DFT results

LiGaF4 (P-43m) by DFT-PBEsol => lowest optical phonon frequency at Γ (imaginary shown as negative) 127.0 cm⁻¹, average ε<sub>∞</sub> 2.054, long-wavelength refractive index n<sub>∞</sub> averaged over polarisation directions 1.433, birefringence n<sub>∥</sub> − n<sub>⊥</sub> relative to the optic axis 0.000
BiVSe<sub>4</sub> (P2/m, no. 10) by PBE+D3(BJ) => atomic volume 23 Å³/atom
WMoSi4 (P2), -1% biaxial strain in the (001) plane by PET-OMat-S (machine-learned potential) => atomic volume 13 Å³/atom
PtSb<sub>4</sub> (Ccce, no. 68) by DFT-PBE => atomic volume 26 Å³/atom